{"formula": "Nb2IrRh", "sg": "P4/mmm", "case": "point defect Hf_Nb, site fraction 1/16", "xc": "BEEF-vdW", "substitution energy E_sub [eV]": -0.61}
{"formula": "CrAl5", "sg": "C2/c", "case": "Mn substituting for Cr, 1 in 6", "xc": "PBEsol", "substitution energy E_sub [eV]": -0.04}